Relaxed structures from a DFT study of interstitial Ag in Ga7AlAs8 (F-43m)

They can include metastable forms and reference structures, such as a clean host or a free molecule. Learned potentials proposed many of the starting structures, and made any amorphous part.

A periodic cell (AgAl4As32Ga28, charge +1), relaxed in r2SCAN:
65
Lattice="0 11.3396 0 -11.3396 0 0 0 0 11.3396" pbc="T T T"
As -4.245 4.264 1.349
As -1.361 7.168 1.335
As -7.142 1.379 1.364
As -1.423 1.422 1.401
As -9.926 4.262 1.402
As -7.097 7.096 1.401
As -9.924 9.937 1.398
As -4.26 9.928 1.399
Ga -5.748 2.761 2.739
Ga -2.74 5.783 2.714
Ga -11.327 2.826 2.803
Ga -8.518 5.69 2.811
Ga -11.324 8.537 2.83
Ga -5.689 8.521 2.806
Ga -8.526 11.337 2.838
Ga -2.827 11.331 2.806
As -9.938 1.416 4.247
As -4.263 1.373 4.242
Ag -4.25 4.301 4.226
As -1.374 4.271 4.226
As -9.929 7.1 4.241
As -4.262 7.133 4.247
As -7.1 9.925 4.242
As -1.422 9.928 4.239
As -7.133 4.258 4.251
Ga -8.528 2.823 5.674
Ga -2.761 2.764 5.73
Ga -11.331 5.693 5.674
Al -5.766 5.757 5.744
Ga -8.53 8.529 5.657
Ga -2.826 8.525 5.674
Ga -5.698 11.33 5.676
Al -0.002 11.328 5.653
As -7.102 1.418 7.084
As -1.384 1.38 7.12
As -9.93 4.259 7.082
As -4.271 4.263 7.112
As -7.146 7.144 7.126
As -1.42 7.097 7.08
As -9.934 9.934 7.079
As -4.263 9.928 7.081
Ga -8.516 0.003 8.497
Ga -2.859 0 8.506
Ga -11.335 2.85 8.507
Ga -5.692 2.825 8.507
Ga -8.529 5.674 8.509
Ga -2.829 5.69 8.502
Ga -5.674 8.528 8.509
Ga -0.001 8.512 8.494
As -9.932 1.422 9.911
As -4.272 1.413 9.917
As -7.101 4.259 9.91
As -1.419 4.262 9.907
As -9.934 7.096 9.915
As -4.262 7.097 9.909
As -7.101 9.93 9.913
As -1.418 9.939 9.9
Ga -0.007 0.009 11.327
Ga -8.527 2.85 11.314
Ga -2.824 2.822 11.3
Al -11.331 5.665 11.312
Ga -5.693 5.691 11.314
Ga -8.513 8.511 11.323
Ga -2.852 8.54 11.296
Al -5.678 11.326 11.319

A periodic cell (AgAl4As32Ga28, charge +1), relaxed in r2SCAN:
65
Lattice="0 11.3396 0 -11.3396 0 0 0 0 11.3396" pbc="T T T"
Ga -11.335 0.011 0.014
Ga -8.522 2.82 0.013
Al -0.027 5.645 0.019
Ga -5.655 5.676 0.017
Ga -8.494 8.518 0.008
Ga -2.849 8.491 0.01
Al -5.677 11.334 0.004
As -7.085 1.421 1.412
As -1.423 1.417 1.415
As -9.927 4.247 1.418
As -4.253 4.248 1.419
As -7.084 7.088 1.415
As -1.425 7.084 1.418
As -9.922 9.928 1.417
As -4.248 9.926 1.411
Ga -8.515 0.025 2.817
Ga -2.836 0 2.831
Ga -11.33 2.816 2.821
Ga -5.671 2.834 2.832
Ga -8.491 5.655 2.818
Ga -2.853 5.68 2.824
Ga -5.646 8.495 2.813
Ga -0.02 8.523 2.816
As -4.251 1.42 4.247
As -7.088 4.248 4.246
As -1.467 4.201 4.205
As -9.923 7.093 4.201
As -1.424 9.924 4.247
As -7.027 9.982 4.189
As -9.93 1.411 4.254
As -4.262 7.081 4.253
Ga -8.494 2.821 5.65
Ga -0.089 5.591 5.584
Ga -2.851 8.517 5.649
Ga -8.417 8.604 5.567
Ga -5.653 0.019 5.677
Al -0.025 0.01 5.656
Ga -2.85 2.821 5.681
Al -5.664 5.648 5.655
As -7.084 1.418 7.085
As -1.425 1.415 7.088
As -9.926 4.203 7.091
As -4.257 4.247 7.087
Ag -9.89 7.066 7.076
As -7.038 7.097 7.077
As -1.467 7.085 7.088
As -4.253 9.927 7.084
As -9.92 9.97 7.076
Ga -8.492 0.014 8.515
Ga -2.852 0.014 8.498
Ga -5.651 2.814 8.499
Ga -0.023 2.821 8.52
Ga -2.851 5.651 8.518
Ga -5.658 8.524 8.518
Ga -8.414 5.588 8.597
Ga -0.074 8.583 8.579
As -9.929 1.414 9.925
As -4.26 1.405 9.931
As -1.428 4.245 9.926
As -4.258 7.083 9.924
As -7.089 9.926 9.923
As -7.039 4.199 9.975
As -9.932 7.075 9.978
As -1.463 9.961 9.966
Ga -2.843 2.829 11.336

A periodic cell (AgAl4As32Ga28, charge +1), relaxed in r2SCAN:
65
Lattice="0 11.3396 0 -11.3396 0 0 0 0 11.3396" pbc="T T T"
Al -11.337 5.668 0.001
Al -5.668 11.337 0.001
As -4.163 4.186 1.33
As -7.141 7.161 1.346
As -7.094 1.409 1.403
As -1.398 1.406 1.417
As -9.927 4.241 1.402
As -1.398 7.104 1.401
As -9.925 9.934 1.419
As -4.232 9.936 1.4
Ga -8.499 0.003 2.832
Ga -2.829 0.003 2.827
Ga -11.333 2.836 2.831
Ga -5.668 2.777 2.834
Ga -8.559 5.666 2.837
Ga -2.768 5.676 2.829
Ga -11.332 8.508 2.829
Ga -5.658 8.568 2.832
Ag -5.682 5.613 2.864
As -9.95 1.386 4.246
As -1.401 9.935 4.237
As -4.234 1.408 4.261
As -7.185 4.158 4.35
As -1.404 4.241 4.261
As -9.928 7.101 4.262
As -4.186 7.154 4.322
As -7.095 9.932 4.261
Ga -5.665 0 5.664
Ga -2.825 2.832 5.676
Ga -11.335 5.669 5.665
Al -5.68 5.659 5.714
Ga -8.506 8.512 5.676
Ga -2.752 8.579 5.736
Al -0.007 11.328 5.681
Ga -8.602 2.724 5.756
As -7.076 1.398 7.103
As -1.412 1.416 7.087
As -4.24 4.247 7.09
As -9.931 4.256 7.098
As -7.091 7.098 7.09
As -1.398 7.082 7.096
As -9.92 9.923 7.09
As -4.252 9.935 7.093
Ga -2.829 0.004 8.5
Ga -11.337 2.83 8.501
Ga -5.66 2.837 8.501
Ga -8.498 5.675 8.5
Ga -2.831 5.671 8.496
Ga -11.331 8.506 8.505
Ga -5.664 8.505 8.495
Ga -8.506 11.336 8.507
As -9.922 1.415 9.919
As -4.26 1.398 9.91
As -7.094 4.242 9.908
As -1.398 4.263 9.903
As -9.933 7.074 9.912
As -4.234 7.102 9.905
As -7.072 9.933 9.906
As -1.41 9.927 9.915
Ga -2.75 2.756 11.247
Ga -8.505 2.831 11.331
Ga -5.66 5.671 11.274
Ga -2.821 8.513 11.329
Ga -8.57 8.576 11.257
Ga -11.333 11.337 11.334

A periodic cell (AgAl4As32Ga28, charge +1), relaxed in r2SCAN:
65
Lattice="0 11.3396 0 -11.3396 0 0 0 0 11.3396" pbc="T T T"
Ga -5.641 5.58 0.049
Al -0.056 5.621 -0.001
Ga -8.639 8.58 0.071
As -7.122 1.39 1.399
As -1.465 1.407 1.398
As -9.969 4.215 1.4
As -4.257 4.193 1.439
As -7.137 7.069 1.45
As -1.456 7.062 1.396
As -4.283 9.906 1.399
As -10.023 9.953 1.453
Ga -5.726 2.805 2.826
Ga -0.04 2.809 2.823
Ga -8.568 5.622 2.827
Ga -2.861 5.661 2.826
Ga -5.684 8.498 2.827
Ga -0.059 8.464 2.83
Ga -8.535 11.338 2.83
Ga -2.876 11.328 2.813
As -9.973 1.384 4.236
As -4.289 1.407 4.227
As -7.13 4.229 4.233
As -1.459 4.229 4.23
As -9.968 7.059 4.234
As -4.29 7.059 4.235
As -7.124 9.905 4.225
As -1.454 9.91 4.22
Ga -5.722 0.003 5.621
Ga -8.539 2.79 5.621
Ga -2.869 2.815 5.649
Al -5.693 5.627 5.634
Ga -0.06 5.656 5.635
Ga -8.56 8.502 5.627
Ga -2.849 8.475 5.615
Al -0.045 11.312 5.649
As -10.007 4.18 7.014
As -7.117 7.073 7.007
As -4.225 9.968 6.994
As -7.124 1.403 7.058
As -1.45 1.399 7.057
As -4.286 4.226 7.06
As -1.452 7.075 7.059
As -9.964 9.904 7.057
Ga -8.608 5.556 8.391
Ga -5.6 8.578 8.374
Ga -8.564 0 8.454
Ga -2.849 0.002 8.49
Ga -5.679 2.794 8.472
Ga -0.055 2.802 8.491
Ga -2.856 5.635 8.454
Ga -0.04 8.5 8.475
As -9.97 1.395 9.899
As -4.286 1.385 9.909
As -7.126 4.177 9.9
As -1.458 4.23 9.896
As -10.011 7.053 9.908
Ag -7.147 7.133 9.886
As -4.243 7.07 9.891
As -1.453 9.907 9.902
As -7.123 9.956 9.882
Ga -0.063 0.002 11.313
Ga -8.56 2.789 11.336
Ga -2.866 2.809 11.303
Ga -2.855 8.501 11.334
Al -5.696 11.322 11.334

A periodic cell (AgAl4As32Ga28, charge +1), relaxed in r2SCAN:
65
Lattice="0 11.3396 0 -11.3396 0 0 0 0 11.3396" pbc="T T T"
Ga -11.325 0.005 0.003
Ga -8.496 2.847 0.01
Al -11.331 5.669 0.017
Ga -5.656 5.678 0.001
Ga -2.814 8.509 0.012
Al -5.664 0 0.052
Ga -2.736 2.925 0.072
Ga -8.584 8.414 0.096
As -7.08 1.437 1.426
As -1.388 1.421 1.432
As -9.909 4.26 1.425
As -4.242 4.274 1.431
As -7.067 7.075 1.442
As -1.401 7.092 1.423
As -9.923 9.933 1.44
As -4.23 9.922 1.427
Ga -8.486 0.013 2.836
Ga -2.82 0.007 2.832
Ga -11.321 2.844 2.839
Ga -5.653 2.842 2.834
Ga -8.497 5.672 2.844
Ga -2.819 5.682 2.838
Ga -11.332 8.509 2.841
Ga -5.65 8.513 2.838
As -9.923 1.414 4.247
As -4.222 1.437 4.243
As -7.06 4.272 4.245
As -4.248 7.078 4.249
As -7.084 9.918 4.244
As -1.389 9.944 4.247
As -1.4 4.264 4.251
As -9.912 7.093 4.254
Ga -5.651 0.007 5.612
Ga -8.565 2.918 5.593
Ga -2.741 8.436 5.591
Al -11.323 0.008 5.681
Ga -2.811 2.851 5.666
Ga -11.326 5.677 5.669
Al -5.656 5.678 5.68
Ga -8.497 8.508 5.667
As -7.133 1.502 7.016
As -4.156 9.867 7.015
As -1.388 1.441 7.077
As -9.918 4.276 7.095
As -4.222 4.274 7.076
As -7.085 7.087 7.079
As -1.387 7.083 7.096
As -9.916 9.918 7.082
Ga -8.545 0.005 8.511
Ga -2.756 0.015 8.509
Ga -11.321 2.844 8.503
Ga -5.648 2.907 8.509
Ga -8.49 5.682 8.509
Ga -2.821 5.681 8.504
Ga -11.322 8.512 8.509
Ga -5.66 8.456 8.51
Ag -5.676 11.32 8.543
As -9.92 1.435 9.938
As -7.086 4.27 9.938
As -1.386 4.278 9.91
As -9.932 7.07 9.927
As -4.226 7.086 9.938
As -1.392 9.917 9.938
As -4.167 1.496 10.002
As -7.166 9.838 10.022

A periodic cell (AgAl8As64Ga56, charge +1), relaxed in r2SCAN:
129
Lattice="-11.3396 0 11.3396 0 11.3396 11.3396 -11.3396 11.3396 0" pbc="T T T"
Ga -2.833 2.838 0.003
Ga -5.667 5.669 0.002
As -1.412 1.417 1.413
As -4.251 4.255 1.418
As -7.085 7.09 1.413
As -9.917 9.925 1.414
Ga -2.833 0.007 2.834
Ga -5.67 2.836 2.833
Ga -8.495 5.668 2.831
Ga -11.319 8.527 2.852
Ga -8.519 11.326 2.853
As -9.911 7.089 4.25
As -4.251 1.422 4.251
As -7.081 4.257 4.251
As -1.417 4.255 4.251
As -4.252 7.086 4.252
As -12.754 9.933 4.251
As -7.084 9.915 4.251
As -9.928 12.76 4.253
Ga -5.666 0.007 5.667
Ga -8.494 2.837 5.663
Ga -2.832 2.836 5.67
Ga -11.317 5.688 5.684
Al -5.667 5.671 5.667
Ga -0.002 5.669 5.668
Ga -14.154 8.521 5.683
Ga -8.501 8.505 5.675
Al -11.338 11.343 5.67
Ga -5.685 11.323 5.685
Ga -8.515 14.159 5.684
As -7.086 1.417 7.086
As -9.909 4.254 7.086
As -4.25 4.257 7.081
As -12.745 7.095 7.091
As -7.082 7.087 7.081
As -1.412 7.09 7.085
As -15.59 9.929 7.085
As -9.922 9.926 7.081
As -4.25 9.915 7.085
As -7.093 12.749 7.093
As -12.752 12.757 7.081
As -9.924 15.593 7.086
Ga -8.499 0 8.5
Ga -5.662 2.837 8.494
Ga -11.32 2.856 8.522
Ga -14.155 5.689 8.519
Ga -8.5 5.679 8.501
Ga -2.831 5.668 8.495
Ga -16.995 8.526 8.522
Ga -11.328 8.513 8.509
Ga -5.675 8.505 8.501
Ga -14.168 11.345 8.498
Ga -8.511 11.33 8.511
Ga -2.853 11.326 8.52
Ga -11.34 14.172 8.5
Ga -5.684 14.159 8.517
Ga -8.519 16.999 8.52
As -9.92 1.415 9.919
As -12.755 4.256 9.929
As -7.085 4.253 9.909
As -15.591 7.09 9.928
As -9.921 7.086 9.922
As -4.249 7.089 9.911
As -18.425 9.929 9.926
As -12.757 9.925 9.918
As -7.081 9.925 9.922
As -1.412 9.926 9.917
As -15.59 12.756 9.912
As -9.92 12.762 9.92
As -4.252 12.759 9.929
As -12.751 15.595 9.913
As -7.086 15.593 9.926
As -9.923 18.429 9.923
Ga -11.338 0.002 11.339
Ga -8.522 2.856 11.32
Al -11.338 5.675 11.338
Ga -5.684 5.687 11.317
Ga -19.839 8.505 11.336
Ga -14.166 8.504 11.34
Ga -8.508 8.512 11.329
Ga -2.851 8.528 11.318
Al -16.989 11.327 11.323
Ga -11.328 11.332 11.329
Al -5.67 11.342 11.338
Ga -14.151 14.156 11.313
Ga -8.5 14.171 11.34
Al -11.321 16.995 11.32
As -7.089 7.094 12.747
As -18.478 12.706 12.701
As -12.745 12.75 12.745
As -15.586 15.59 12.702
As -12.698 18.487 12.698
As -9.928 4.256 12.754
As -12.754 7.085 12.753
As -15.59 9.916 12.751
As -9.917 9.924 12.758
As -4.25 9.933 12.754
As -7.08 12.758 12.752
As -9.913 15.595 12.751
Ga -17.091 14.087 14.087
Ga -14.077 17.097 14.078
Ga -11.342 2.838 14.174
Ga -14.172 5.674 14.173
Ga -8.519 5.689 14.155
Ga -17.003 8.5 14.172
Ga -11.339 8.504 14.166
Ga -5.683 8.523 14.155
Ga -14.151 11.317 14.151
Ga -8.498 11.345 14.168
Ga -11.312 14.155 14.151
As -9.928 7.091 15.592
As -12.751 9.916 15.59
As -7.086 9.93 15.591
As -15.586 12.706 15.587
As -9.912 12.755 15.591
As -18.463 15.602 15.595
Ag -15.59 15.615 15.59
As -12.701 15.589 15.587
As -15.596 18.468 15.595
Ga -14.171 8.499 17.003
Ga -8.522 8.526 16.996
Al -11.323 11.327 16.99
Ga -14.087 14.087 17.092
Al -17.094 17.098 17.095
As -9.926 9.93 18.426
As -12.7 12.706 18.479
As -15.595 15.601 18.464
As -18.478 18.484 18.478
Ga -11.335 8.505 19.84

A periodic cell (AgAl4As32Ga28, charge +1), relaxed in r2SCAN:
65
Lattice="0 11.3396 0 -11.3396 0 0 0 0 11.3396" pbc="T T T"
As -1.33 1.349 1.326
As -4.306 4.323 1.349
As -7.096 1.407 1.403
As -9.906 4.27 1.401
As -7.094 7.098 1.42
As -1.402 7.102 1.401
As -9.902 9.908 1.421
As -4.26 9.914 1.405
Ga -8.504 0.006 2.834
Ga -11.27 2.836 2.828
Ga -5.727 2.833 2.837
Ga -8.5 5.672 2.831
Ga -2.832 5.738 2.834
Ga -11.338 8.508 2.829
Ga -5.662 8.503 2.833
Ga -2.834 11.284 2.835
Ag -2.836 2.777 2.858
As -9.91 7.1 4.242
As -7.104 9.903 4.243
As -4.352 1.328 4.349
As -9.918 1.401 4.268
As -7.097 4.264 4.261
As -1.344 4.332 4.312
As -4.27 7.091 4.269
As -1.404 9.913 4.26
Ga -8.503 2.832 5.663
Ga -2.838 2.835 5.727
Ga -11.26 5.744 5.741
Al -5.681 5.672 5.679
Ga -8.506 8.502 5.675
Ga -2.833 8.503 5.661
Al -11.338 11.331 5.678
Ga -5.759 11.236 5.762
As -7.098 1.42 7.1
As -1.405 1.408 7.095
As -9.905 4.246 7.097
As -4.263 4.266 7.096
As -7.088 7.09 7.09
As -1.42 7.1 7.095
As -9.921 9.92 7.086
As -4.241 9.901 7.106
Ga -2.833 0.006 8.505
Ga -11.338 2.838 8.499
Ga -5.663 2.834 8.504
Ga -8.502 5.677 8.504
Ga -2.829 5.671 8.499
Ga -11.33 8.502 8.502
Ga -5.675 8.502 8.508
Ga -8.505 11.333 8.502
As -9.906 1.427 9.907
As -4.269 1.4 9.917
As -7.095 4.248 9.908
As -1.4 4.268 9.905
As -9.92 7.085 9.922
As -4.241 7.098 9.909
As -7.089 9.922 9.918
As -1.419 9.909 9.905
Ga -8.499 2.839 11.338
Ga -2.828 2.834 11.269
Al -11.333 5.675 11.333
Ga -5.735 5.74 11.265
Ga -8.5 8.502 11.33
Ga -2.83 8.508 11.337
Ga -11.252 11.258 11.255
Al -5.679 11.329 11.337

A periodic cell (AgAl4As32Ga28, charge +1), relaxed in HSE06:
65
Lattice="0 11.3396 0 -11.3396 0 0 0 0 11.3396" pbc="T T T"
As -1.351 7.173 1.332
As -7.155 1.374 1.355
As -1.421 1.421 1.401
As -9.928 4.263 1.406
As -4.249 4.27 1.363
As -7.097 7.098 1.402
As -9.923 9.933 1.398
As -4.259 9.933 1.403
Ga -5.757 2.753 2.732
Ga -2.732 5.787 2.713
Ga -11.33 2.825 2.806
Ga -8.515 5.688 2.812
Ga -11.32 8.538 2.838
Ga -5.688 8.522 2.807
Ga -8.531 11.334 2.842
Ga -2.83 11.338 2.809
As -9.939 1.418 4.249
As -4.264 1.384 4.244
Ag -4.25 4.297 4.228
As -1.382 4.266 4.227
As -9.926 7.093 4.241
As -4.267 7.122 4.243
As -7.096 9.927 4.24
As -1.424 9.932 4.239
As -7.122 4.259 4.25
Ga -8.533 8.532 5.649
Ga -8.524 2.824 5.671
Ga -2.752 2.755 5.737
Ga -11.337 5.693 5.669
Ga -2.828 8.518 5.666
Ga -5.694 11.331 5.674
Al -0.001 11.329 5.652
Al -5.771 5.76 5.752
As -7.1 1.418 7.078
As -1.375 1.376 7.133
As -9.928 4.262 7.072
As -4.271 4.258 7.104
As -1.42 7.1 7.078
As -7.153 7.151 7.131
As -9.934 9.935 7.077
As -4.26 9.924 7.074
Ga -8.515 0.005 8.495
Ga -5.692 2.823 8.504
Ga -11.327 2.859 8.51
Ga -8.533 5.67 8.512
Ga -2.832 5.689 8.493
Ga -5.671 8.531 8.511
Ga -0.002 8.513 8.493
Ga -2.863 11.333 8.509
As -9.931 1.421 9.911
As -4.267 1.419 9.918
As -7.094 4.261 9.908
As -1.427 4.261 9.906
As -9.937 7.095 9.917
As -4.26 7.094 9.905
As -7.098 9.934 9.914
As -1.419 9.935 9.904
Ga -0.006 0.006 11.327
Ga -2.827 2.826 11.312
Ga -8.531 2.858 11.308
Al -11.332 5.658 11.31
Ga -5.691 5.693 11.315
Ga -8.513 8.511 11.322
Ga -2.858 8.539 11.299
Al -5.673 11.33 11.32

A periodic cell (AgAl4As32Ga28, net moment 1 μB), relaxed in HSE06:
65
Lattice="0 11.3396 0 -11.3396 0 0 0 0 11.3396" pbc="T T T"
As -7.159 1.366 1.347
As -1.367 7.157 1.347
As -1.416 1.432 1.396
As -9.928 4.266 1.399
As -4.252 4.262 1.356
As -7.087 7.105 1.394
As -9.924 9.939 1.395
As -4.26 9.934 1.397
Ga -5.768 2.744 2.733
Ga -2.754 5.766 2.733
Ga -2.823 -0.001 2.802
Ga -11.326 2.827 2.814
Ga -8.513 5.696 2.805
Ga -11.324 8.534 2.832
Ga -5.689 8.527 2.816
Ga -8.539 11.326 2.846
As -9.935 1.417 4.248
As -4.258 1.386 4.237
As -7.127 4.262 4.249
Ag -4.257 4.282 4.232
As -1.377 4.263 4.233
As -9.925 7.101 4.237
As -4.269 7.132 4.25
As -7.095 9.936 4.239
As -1.416 9.934 4.238
Ga -2.756 2.745 5.746
Ga -8.529 2.826 5.671
Ga -11.331 5.685 5.67
Al -5.771 5.756 5.75
Ga -8.529 8.53 5.651
Ga -2.835 8.529 5.669
Al -11.336 11.327 5.656
Ga -5.691 11.333 5.672
As -7.095 1.424 7.076
As -1.367 1.367 7.136
As -9.924 4.263 7.077
As -4.27 4.263 7.105
As -7.15 7.148 7.128
As -1.415 7.105 7.067
As -9.931 9.932 7.077
As -4.258 9.936 7.077
Ga -8.513 0.007 8.492
Ga -5.691 2.826 8.508
Ga -11.329 2.852 8.511
Ga -8.537 5.666 8.517
Ga -2.826 5.695 8.493
Ga -5.673 8.53 8.508
Ga -0.005 8.513 8.497
Ga -2.865 11.327 8.518
As -9.928 1.424 9.909
As -4.269 1.416 9.914
As -7.097 4.264 9.903
As -1.419 4.266 9.907
As -9.934 7.099 9.914
As -4.258 7.101 9.904
As -7.098 9.933 9.911
As -1.417 9.937 9.903
Ga -0.008 0.006 11.326
Ga -2.834 2.826 11.305
Ga -8.531 2.854 11.308
Al -11.334 5.668 11.313
Ga -5.69 5.685 11.31
Ga -8.518 8.513 11.325
Ga -2.853 8.533 11.304
Al -5.678 11.328 11.316

A periodic cell (AgAl4As32Ga28, charge +1), relaxed in DD-RSH-CAM:
65
Lattice="0 11.3396 0 -11.3396 0 0 0 0 11.3396" pbc="T T T"
As -7.157 1.368 1.348
As -1.344 7.176 1.324
As -1.422 1.422 1.403
As -9.929 4.265 1.404
As -4.249 4.27 1.367
As -7.096 7.097 1.403
As -9.923 9.934 1.397
As -4.26 9.936 1.401
Ga -5.76 2.749 2.727
Ga -2.729 5.792 2.71
Ga -2.832 0.001 2.811
Ga -11.332 2.827 2.807
Ga -8.514 5.688 2.813
Ga -11.318 8.539 2.84
Ga -5.687 8.522 2.807
Ga -8.533 11.332 2.843
As -4.265 1.389 4.245
Ag -4.25 4.296 4.228
As -1.386 4.267 4.226
As -9.926 7.092 4.241
As -4.269 7.118 4.245
As -7.094 9.927 4.24
As -1.423 9.935 4.24
As -9.943 1.416 4.252
As -7.118 4.261 4.252
Ga -8.533 8.533 5.647
Ga -8.524 2.824 5.67
Ga -2.748 2.751 5.74
Ga 0.001 5.692 5.668
Ga -2.828 8.518 5.666
Ga -5.694 11.333 5.673
Al -0.001 11.327 5.652
Al -5.773 5.761 5.754
As -7.1 1.419 7.078
As -1.368 1.369 7.136
As -9.928 4.263 7.071
As -4.272 4.26 7.1
As -1.421 7.099 7.077
As -7.154 7.152 7.131
As -9.935 9.938 7.076
As -4.26 9.925 7.072
Ga -8.515 0.006 8.495
Ga -5.692 2.823 8.503
Ga -11.325 2.859 8.511
Ga -8.533 5.668 8.513
Ga -2.832 5.689 8.493
Ga -5.669 8.531 8.511
Ga -0.003 8.513 8.492
Ga -2.864 11.332 8.51
As -9.931 1.419 9.911
As -4.27 1.416 9.922
As -7.093 4.261 9.908
As -1.425 4.263 9.908
As -9.94 7.093 9.92
As -4.26 7.093 9.905
As -7.096 9.936 9.915
As -1.417 9.935 9.903
Ga -0.007 0.007 11.328
Ga -2.828 2.827 11.313
Ga -8.533 2.859 11.306
Al -11.332 5.656 11.31
Ga -5.69 5.692 11.317
Ga -8.512 8.51 11.323
Ga -2.859 8.539 11.297
Al -5.673 11.327 11.319

A periodic cell (AgAl4As32Ga28, net moment 1 μB), relaxed in DD-RSH-CAM:
65
Lattice="0 11.3396 0 -11.3396 0 0 0 0 11.3396" pbc="T T T"
As -7.163 1.358 1.335
As -1.36 7.158 1.34
As -1.419 1.434 1.399
As -9.929 4.269 1.395
As -4.255 4.261 1.362
As -7.086 7.103 1.397
As -9.925 9.938 1.395
As -4.259 9.937 1.393
Ga -5.774 2.738 2.729
Ga -2.752 5.769 2.732
Ga -2.828 0.002 2.807
Ga -11.324 2.833 2.817
Ga -8.515 5.694 2.808
Ga -11.322 8.534 2.832
Ga -5.685 8.533 2.817
Ga -8.541 11.324 2.846
As -4.261 1.394 4.24
As -7.122 4.264 4.249
Ag -4.258 4.279 4.234
As -1.383 4.262 4.236
As -9.926 7.101 4.238
As -7.096 9.936 4.239
As -1.413 9.937 4.238
As -9.939 1.413 4.251
As -4.273 7.129 4.254
Ga -8.531 2.831 5.666
Ga -11.329 5.683 5.667
Ga -8.53 8.53 5.651
Ga -2.837 8.534 5.665
Al -11.334 11.323 5.657
Ga -5.687 11.333 5.668
Ga -2.752 2.74 5.753
Al -5.773 5.754 5.752
As -7.095 1.427 7.075
As -1.355 1.359 7.139
As -9.924 4.263 7.079
As -4.27 4.265 7.1
As -7.149 7.149 7.127
As -1.419 7.103 7.066
As -9.931 9.934 7.076
As -4.258 9.936 7.078
Ga -8.512 0.009 8.492
Ga -5.686 2.831 8.509
Ga -11.326 2.851 8.513
Ga -8.538 5.666 8.517
Ga -2.829 5.693 8.494
Ga -5.672 8.53 8.509
Ga -0.004 8.514 8.495
Ga -2.865 11.326 8.52
As -9.928 1.423 9.909
As -4.272 1.412 9.919
As -7.098 4.264 9.903
As -1.415 4.269 9.909
As -9.937 7.097 9.917
As -4.258 7.102 9.905
As -7.096 9.934 9.911
As -1.416 9.936 9.904
Ga -0.007 0.008 11.325
Ga -2.837 2.832 11.303
Ga -8.534 2.853 11.305
Al -11.333 5.667 11.313
Ga -5.686 5.682 11.308
Ga -8.516 8.515 11.324
Ga -2.853 8.534 11.302
Al -5.679 11.324 11.314
